Q: What does r²SCAN give for Mg₃YCa₃LiSeS₇ (R3m)?
A: The density is 2.98 g/cm3, the energy above the convex hull of competing phases is 34 meV per atom and the cohesive energy (E_coh) is 4.55 eV/atom.

Q: What does GGA-PBEsol give for Hf₂KN₃ (I4/mmm)?
A: The density is 8.03 g/cm3 and the energy above the convex hull of competing phases is 31 meV per atom.

Q: What does r²SCAN give for AlAuPt₂ (Pmma)?
A: The density is 16.61 g/cm3, the energy above the convex hull of competing phases is 29 meV per atom, the cohesive energy (E_coh) is 5.24 eV/atom and the electronic density of states at the Fermi level N(EF) is 0.24 per eV per atom.

Task: estimate the r²SCAN result for MgLa₂SiO₆ (R3̄).
Answer: density 6.40 g/cm3, energy above the convex hull of competing phases 38 meV per atom and cohesive energy (E_coh) 6.57 eV/atom

Q: What does r²SCAN give for CuHg2GaS4 (I-4)?
A: The density is 6.26 g/cm3, the energy above the convex hull of competing phases is 17 meV per atom and the cohesive energy (E_coh) is 2.89 eV/atom.

Q: What does r²SCAN give for Nb₈NaC₆As₄ (P2/m)?
A: The density is 6.52 g/cm3, the energy above the convex hull of competing phases is 95 meV per atom, the cohesive energy (E_coh) is 6.35 eV/atom and the electronic density of states at the Fermi level N(EF) is 0.42 per eV per atom.

Q: What does r²SCAN give for Ga₂CuCoGe (P3m1)?
A: The density is 7.89 g/cm3, the energy above the convex hull of competing phases is 68 meV per atom, the cohesive energy (E_coh) is 3.70 eV/atom and the electronic density of states at the Fermi level N(EF) is 0.28 per eV per atom.

Task: estimate the r²SCAN result for Co5Si3 (Pbam).
Answer: density 7.58 g/cm3, energy above the convex hull of competing phases 6 meV per atom, cohesive energy (E_coh) 5.04 eV/atom and electronic density of states at the Fermi level N(EF) 0.35 per eV per atom

Task: estimate the r²SCAN result for SnOs₄Hf₃ (P4/mmm).
Answer: density 17.34 g/cm3, energy above the convex hull of competing phases 24 meV per atom, cohesive energy (E_coh) 7.41 eV/atom and electronic density of states at the Fermi level N(EF) 0.02 per eV per atom

Q: What does revTPSS give for Na₂TeO₄ (sodium tellurate) (Pbcn)?
A: The density is 4.22 g/cm3.
Measurements on it find a density of 4.28 g/cm³ (orthorhombic, measured density).

Task: estimate the r²SCAN result for GaZn₃Ni₁₂N₃ (R3̄m).
Answer: density 8.44 g/cm3, energy above the convex hull of competing phases 22 meV per atom, cohesive energy (E_coh) 4.25 eV/atom and electronic density of states at the Fermi level N(EF) 0.59 per eV per atom

Q: What does r2SCAN+rVV10 give for Al2SnS4 (I4)?
A: The density is 3.12 g/cm3, the energy above the convex hull of competing phases is 46 meV per atom and the cohesive energy (E_coh) is 4.33 eV/atom.

Q: What does r2SCAN+rVV10 give for InPbTe₂ (R3̄m)?
A: The density is 7.56 g/cm3, the energy above the convex hull of competing phases is 58 meV per atom, the cohesive energy (E_coh) is 3.10 eV/atom and the electronic density of states at the Fermi level N(EF) is 0.43 per eV per atom.

Q: What does r2SCAN+rVV10 give for GeTa₄Te₄ (Pbam)?
A: The density is 9.09 g/cm3, the energy above the convex hull of competing phases is 13 meV per atom, the cohesive energy (E_coh) is 5.69 eV/atom and the electronic density of states at the Fermi level N(EF) is 0.10 per eV per atom.

Q: What does r²SCAN give for KZnSiO₅B (P6₅) (spin-unpolarized)?
A: The density is 2.26 g/cm3 and the cohesive energy (E_coh) is 5.41 eV/atom.

Task: estimate the HSE06+D3 result for Bi₂NiY₂ (R3m).
Answer: density 8.84 g/cm3 and energy above the convex hull of competing phases 19 meV per atom